## ScZrPt2 (Amm2)
r²SCAN results
position of the reflectivity dip: 620 nm
reflectance R(λ_dip): 47 %